Computed values

- Ge, substitutional Cd, charge -2, no free-carrier scattering, 1e20 defects/cm³, 300 K, relaxation-time approximation: r²SCAN + T-matrix and Boltzmann transport (remark: this method missed its lab check on dopants that give free carriers) phonon frequency (below which 50% of the heat is carried) 1.1 THz, phonon mean free path (below which 50% of the heat is carried) 610 nm
- Σ77 (645)[11-2] symmetric tilt grain boundary in bcc Mo: RPBE (remark: not checked against measurements) work of separation 3.85 J/m²